Calculated properties

compound, symmetry, case, theory, remark, result
an O vacancy near the interface of amorphous Y2O3 on amorphous SiO2, -, "5.6 Å into the amorphous SiO2 from interface 1, at a site bonded to 2 Si, Fermi level at the VBM of amorphous Y2O3, against O2 molecules", HSE, one site in one model; includes a wider rearrangement of the stack; not checked against measurements, formation energy (charge +1) 4.46 eV
diamond cubic Si, Fd-3m, "Pt on Si's site next to interstitial C, in its lowest form at each charge", DD-r2SCAN, -, "relaxation volume (charge -1, Fermi level at the valence band top) 0.7 Å³; relaxation volume (charge -1, Fermi level at the conduction band bottom) 3.4 Å³; slope of the formation energy with tensile biaxial strain in the (001) plane (charge -1, Fermi level at the valence band top, minimum over orientations) -144 meV/%; slope of the formation energy with tensile biaxial strain in the (001) plane (charge -1, Fermi level at the valence band top, maximum over orientations) 272 meV/%; slope of the formation energy with tensile strain under uniaxial stress along [110] (charge -1, Fermi level at the valence band top, minimum over orientations) -111 meV/%; slope of the formation energy with tensile strain under uniaxial stress along [110] (charge -1, Fermi level at the valence band top, maximum over orientations) 141 meV/%"
bare Al(111), -, "band of the skeletal bend at C bonded to Mo and O (mixed with the skeletal bend at Mo bonded to three Al and five C; the 2nd highest in wavenumber of 4 such; 4 modes per cell) at the reacting site after the step Mo(CO)6 → Mo(CO)5* + CO*, 1.1 nm² cell", rev-vdW-DF2, not checked against measurements; the product may have lower forms, "infrared intensity (per cell, field normal to the surface) 2.7 km/mol"
wurtzite AlN, P63mc, "Pt on Al's site, charge -1, spin 1, about Cs symmetry, nucleus: Al with 4 N at 1.82 to 1.90 Å, 3.04 Å from the atom with the most spin, mean of 2 alike", HSE, the isotropic part lacks core polarization, principal ²⁷Al hyperfine value (smallest in size) 5.31 MHz; principal ²⁷Al hyperfine value (middle in size) 5.81 MHz; principal ²⁷Al hyperfine value (largest in size) 7.09 MHz
monoclinic ZrO2, -, "Ge_Zr-Mg_Zr associate, charge -1, spin 1/2, about C1 symmetry, nucleus: Zr with 7 O at 2.01 to 2.33 Å, 2.16 Å from the atom with the most spin", HSE, this charge is never the stable one; the isotropic part is numerically unsure by about 3 MHz; the isotropic part lacks core polarization, isotropic ⁹¹Zr hyperfine coupling a 13.9 MHz
elementary step CH3CH(CH3)OH* → CH3C(CH3)OH* + H* on CH2CHCHCH2-covered Mo(110) with 1.8 preadsorbed CH2CHCHCH2 per nm², -, in-plane cell area 1.12 nm², harmonic transition-state theory on optB88-vdW//rev-vdW-DF2, "the same calculation in rev-vdW-DF2 missed its lab check on clean surfaces' barriers; the layer has a lower arrangement that the search missed; may be too fast, as any rise to the separated fragments isn't counted", log10 of the forward rate constant in s⁻¹ (200 °C) 3.9; log10 of the forward rate constant in s⁻¹ (300 °C) 5.4; log10 of the forward rate constant in s⁻¹ (400 °C) 6.5
the reaction C2H6* → C2H5* + H* on Si-terminated HfSi(210) (axes b < c < a), -, -, rev-vdW-DF2, -, C-H distance in the transition state (breaking bond) 1.71 Å; magnitude of the transition state's imaginary frequency (rigid slab) 966 cm-1; net Bader charge on the adsorbate in the transition state -0.59 e; zero-point correction to the forward barrier -0.19 eV
reaction Ti(CH3CH(CH3)O)4(g) → Ti(s) + 3 CH3C(CH3)O(g) + CH3CH2CH3(g) + H2O(g), -, -, ωB97M-V with measured sublimation enthalpies, this method missed its lab check, reaction enthalpy at 298 K 4.62 eV
monoclinic-phase (001) HfO2 on top of a-SiO2, -, O atom (bonded to 4 Hf at 2.08 to 2.25 Å; 2.6 Å from the defect's centre; 5.1 Å into the monoclinic HfO2 from the interface) at an O vacancy (charge -2; 5.9 Å into the monoclinic HfO2 from the interface) in a stack, r2SCAN ΔSCF on HSE06 geometries, atoms' shifts narrowly missed their lab check; one small model of the interface, core-level O 1s binding-energy shift (relative to the mean line inside the monoclinic HfO2 without the defect) -0.09 eV
"OH-terminated m-HfO2(-111) (terminal OH: 2.3 nm⁻², bridging OH: 2.3 nm⁻²)", -, "In atom (bonded to 3 Cl, and to 2 O of the surface) of intact adsorbed InCl3, adsorbate coverage of 0.76 per nm²", r2SCAN on r2SCAN+rVV10 geometries, -, "Bader charge of In (ground state) 1.79 e; Bader charge of In (with the core hole, counting its charge) 2.18 e; adsorbate's gain of Bader electrons with the core hole (which overstates the charge transfer) 0.28"
α-cristobalite SiO2(101) surface with 4.9 single silanol groups per nm², -, "band of the rock of CH3 bonded to Al (mixed with the motion of the slab's own bonds; the higher in wavenumber of 2 such; 2 modes per cell) at the reacting site after the step Hf-O-H* + AlMe3 → Hf-O-AlMe2* + CH4 (earlier: HfCl4 binds at O-H and loses Cl as HCl, then H2O replaces the grafted group's Cl with OH, releasing HCl (three times)), in-plane cell area of 1.6 nm²", r2SCAN+rVV10, "not checked against measurements; the product may have lower forms; less sure, as it couples to atoms that were held", "infrared intensity (per cell, field normal to the surface) 58 km/mol"
zinc-blende Si0.5Ge0.5, -, "Sb_Si-O_i associate, an ordered alloy, charge -1, Cs symmetry, local vibrational mode: the 4th highest of 8, mostly of atoms other than the defect's O", r²SCAN, -, isotope shift of the harmonic wavenumber (¹⁸O in place of ¹⁶O at the defect's O) -0.6 cm-1
bixbyite-structure In2O3(111) fluorinated to 3.4 F per nm², -, "ligand transfer F* + Al(CH3)3 → CH3* + AlF(CH3)2, which hands CH3 to a top In atom (originally bonded to 3 O and 3 F; already with 1 CH3 in place of as many F), surface area of 1.78 nm² per cell", HSE06-D3(BJ)//r2SCAN+rVV10, not checked against measurements; the reagent may bind far more strongly at the surface's O, adsorption energy before reaction (negative if bound) -1.77 eV
additional N adatom on Ir(111) already carrying 5.8 N atoms/nm², -, in-plane cell area 1.03 nm², RPBE//rev-vdW-DF2, the same calculation in rev-vdW-DF2 missed its lab check on clean surfaces, formation energy (against NH3(g) and H2(g)) 1.83 eV; change in adsorption energy from the clean surface (positive if weaker) 0.92 eV
"hydroxylated Al2O3(0001) of the α phase, with 15.3 bridging OH groups per nm²", -, "reaction O-H* + InCp → O-In* + CpH (first ligand exchange), in-plane supercell area of 1.37 nm²", rev-vdW-DF2//r2SCAN+rVV10, not checked against measurements, "adsorption energy before reaction (negative if bound) -0.48 eV; reaction energy (from the separated reactants to the separated products) 0.41 eV; reaction energy (from the separated reactants to the separated products, at the best site found) 0.01 eV; reaction energy (from the separated reactants to the adsorbed products, before desorption) 0.11 eV; desorption energy of the gaseous product 0.30 eV"
AlAs (F-43m) at a substitutional Se doping level of 6.8×10²⁰ cm⁻³ (As-site dopant fraction x = 3.12%), -, "neutral dopants in a periodic supercell, undoped r2SCAN lattice parameters, without SOC", LAK on r2SCAN geometries, not checked against measurements, shift on doping of the lowest level into which the conduction band edge splits -0.122 eV; spectral weight of the lowest level into which the conduction band edge splits 32 %; shift on doping of the second-lowest level into which the conduction band edge splits -0.003 eV; spectral weight of the second-lowest level into which the conduction band edge splits 67 %
adsorbate-free Ru(0001), -, "C atom (in C8H8O2Ru; bonded to H, 2 C and Ru; one of 4 alike) of reacted tricarbonyl(1,3-cyclohexadiene)ruthenium (split into C8H8O2Ru (on Ru) and CO (on Ru)), adsorbate coverage of 0.99 per nm²", r2SCAN ΔSCF on r2SCAN+rVV10 geometries, "not checked against measurements; other products may be lower; a charge-transfer final state, so the main line may lie higher", "core-level C 1s binding-energy shift (relative to C bonded to H, 2 C and Ru in gaseous Ru(chd)(CO)3, a mean over 4 such atoms, after adding the adsorbate-free surface's work function) -1.49 eV; final-state (screening) part of the C 1s shift (relative to C bonded to H, 2 C and Ru in gaseous Ru(chd)(CO)3, a mean over 4 such atoms, after adding the adsorbate-free surface's work function) -2.11 eV"
the aqueous cleavage of the Si-F bond of Si(OH)3-F by acid hydrolysis with H3O⁺, -, "no further explicit waters, etchant at 1 mol/L, associative path", ωB97M-V/SMD//B3LYP-D4, this method missed its lab check; with so few waters the barrier may be far off, gas-phase electronic part of the Gibbs energy barrier at 25 °C -19.8 kJ/mol; continuum solvation part of the Gibbs energy barrier at 25 °C 126.6 kJ/mol; zero-point part of the Gibbs energy barrier at 25 °C -4.2 kJ/mol; thermal enthalpy part of the Gibbs energy barrier at 25 °C -2.6 kJ/mol; entropic (-TΔS) part of the Gibbs energy barrier at 25 °C 40.1 kJ/mol
MoSi2, I4/mmm, "free-standing 2.94 nm thick (110) film, 13 atomic layers, with 5.6 H atoms/nm² adsorbed in an ordered layer on the top face, 300 K, current along [1-10]", RPBE on rescaled r2SCAN geometries, not checked against measurements, ballistic conductance per width 8.57 G₀/nm; ballistic conductance per cross-sectional area 0.224 ×10¹⁵ S/m²; ratio to the bulk's ballistic conductance per area 1.93; ratio to the bulk's conductivity (at the same constant relaxation time) 1.47; ratio to the clean film's ballistic conductance (along the same crystal direction) 1.03
AlP (F-43m) at a substitutional Si doping level of 7.6×10²⁰ cm⁻³ (P-site dopant fraction x = 3.12%), -, "ordered doping, neutral -43m-symmetry centers, lattice parameters constrained to undoped r2SCAN values, excluding spin-orbit coupling", HSE06 on r2SCAN geometries, "not checked against measurements; another form is close in energy, and other methods may prefer it; its carriers are neither clearly free nor bound", shift of the conduction band edge on doping (aligned at the host's cores) 0.027 eV; spectral weight kept by the conduction band edge 100 %; share of the conduction band edge on Si 1.0 %
Ge(111) surface with each topmost Ge atom bonded to one H atom, -, "etch step (*Ge)SiH3 → *GeH + SiH2(g) (SiH2 leaving), simulation cell of 1.25 nm²", HSE06-D3(BJ)//r2SCAN+rVV10 with a CCSD(T) cluster correction, r2SCAN+rVV10 missed its lab check on barriers; a lower path may exist; no saddle was found, activation barrier 2.96 eV
ZnO, -, "Ag_Zn-Li_Zn associate, charge 0, spin 1, about Cs symmetry, nucleus: O with 3 Zn at 2.01 to 2.02 Å and 1 Ag at 2.10 Å, 2.1 Å from the atom with the most spin", r2SCAN on HSE06 geometries, -, quadrupole coupling eQVzz/h of ¹⁷O -4.25 MHz; net spin on the atom (in its Voronoi cell) 0.286 electrons
reaction 2 Ru(Me-amd)2(CO)2(g) + Si3H8(g) → Ru2Si3(s) + 4 CH3NCCH2(g) + 4 HCN(g) + 4 CO(g) + 10 H2(g), -, "Me-amd: N,N'-dimethylacetamidinate", RPBE//rev-vdW-DF2, "this method missed its lab check, putting depositions too far uphill", electronic reaction energy 11.49 eV; reaction free energy with each gas at 1 bar (200 °C) -3.28 eV; reaction free energy with each gas at 1 bar (300 °C) -5.86 eV; reaction free energy with each gas at 1 bar (400 °C) -8.46 eV
silyl-transfer reaction IrCl3 + SiHCl3 → Ir(SiCl3)Cl2 + HCl in the gas phase, -, -, PBE0-D3(BJ)//ωB97X-D3(BJ), not checked against measurements; strong spin-orbit coupling is left out, reaction enthalpy at 298 K -86.7 kJ/mol